First-principles data

| Formula | Symmetry | Case | Theory | Result |
|---|---|---|---|---|
| MgNiPt₂ | P4/mmm | point defect Va_Mg⁰, 32 atoms/cell | PBEsol+DMFT | largest screened d-shell local moment in the paramagnetic phase 0.409 Bohr magnetons; max. instantaneous d moment 1.050 Bohr magnetons |
| Ag₅Ca₂Zn₂ | P4/mmm | point defect Cd_Zn, site fraction 1/8 | HSE06 | energy of substitution 0.1 eV |